First-principles data

r²SCAN predicts that LiPt$_2$Be in P$\bar{6}$m2, No. 187 has a density of 12.94 g cm⁻³, an E$_{compound}$ − E$_{competing}$ phases of 156 meV per atom, an atomization energy per atom of 4.77 eV atom⁻¹ and a N(E$_F$) of 0.36 per eV per atom.
r2SCAN+rVV10 gives LaNiN in P4$_2$/mmc, No. 131 a formation enthalpy of -1.0 eV atom⁻¹.
r2SCAN+rVV10 gives PbO in Pnma, No. 62 a net magnetization of 0.0 μB/atom.
r²SCAN predicts that ScHO in R$\bar{3}$m, No. 166 has a density of 3.40 g cm⁻³.
r²SCAN gives Pd$_3$Si in R$\bar{3}$c, No. 167 a volume of 14 Å3/atom.
r²SCAN predicts that Li$_2$In$_3$ in R$\bar{3}$m, No. 166 has a volume of 22 Å3/atom.
r²SCAN predicts that BiVS2 in P63/mmc has a maximum local magnetic moment of 1.29 Bohr magnetons, a volume magnetization μ$_{0M}$ of 0.00 T, a spin polarization ratio at the Fermi energy (absolute value) of 0.0 % and an energy of the lowest non-ferromagnetic order relative to the ferromagnetic state of -86.9 meV per magnetic atom.
vdW-DF-cx gives Tm$_2$PtO$_2$Se$_2$Cl$_2$ in P$\bar{3}$m1, No. 164 a volume of 20 Å3/atom.
r2SCAN+rVV10 predicts that Li2HgCl2 in I4/mmm has a volume of 21 Å3/atom.
r2SCAN+rVV10 predicts that KAg3TiSe4 in P-43m has a volume of 28 Å3/atom.
r2SCAN+D4 predicts that Hg(IO$_3$)$_2$ in P2$_1$/c, No. 14 has a lowest zone-center optical phonon frequency of 46 cm^-1, a highest phonon frequency at Γ with the non-analytical term correction of 795 cm^-1 and a smallest eigenvalue of the total (electronic + ionic) static dielectric tensor of 13.32.
r²SCAN predicts that Na$_{23}$Ba$_6$B$_{30}$ in P4mm, No. 99 has a density of 2.12 g cm⁻³, an E$_{compound}$ − E$_{competing}$ phases of 48 meV per atom, an atomization energy per atom of 4.03 eV atom⁻¹ and a N(E$_F$) of 0.21 per eV per atom.